First-principles data

| compound | symmetry | case | theory | remark | result |
|---|---|---|---|---|---|
| cubic Rb3Bi | Fm-3m | (110) surface, 9.5 Å film | AM05 | - | density of states within about 0.2 eV of the Fermi level 0.566 states/eV per atom |
| (10-10)-oriented HfCuZn surface | P-62m, No. 189 | 17.5-Å-thick slab | r2SCAN+SOC | - | density of states within about 0.2 eV of the Fermi level 0.674 states/eV per atom |
| CaRuNiGa2 | I-4m2, No. 119 | - | HSE06 hybrid DFT | - | density of states within about 0.2 eV of the Fermi level 0.207 states/eV per atom |
| (010)-oriented Au3Sb2 surface | Pbam, No. 55 | 16.8-Å-thick slab | MVS | doubtful | density of states within about 0.2 eV of the Fermi level 0.353 states/eV per atom |
| PdNiGe2 | P21/m | - | r2SCAN meta-GGA | - | density of states within about 0.2 eV of the Fermi level 0.325 states/eV per atom |
| MgZr6Bi2 | P-62m, No. 189 | - | r2SCAN meta-GGA | - | density of states within about 0.2 eV of the Fermi level 0.608 states/eV per atom |
| MgYAuAg | - | (110)-oriented slab, thickness t ≈ 7 Å | HSEsol | - | density of states within about 0.2 eV of the Fermi level 0.510 states/eV per atom |
| (10-10)-oriented FeCoSi surface | P-62m, No. 189 | 20.3-Å-thick slab | HISS | - | density of states within about 0.2 eV of the Fermi level 0.159 states/eV per atom; spin polarisation near the Fermi level 51.53 %; largest spin moment on one atom 3.098 μB |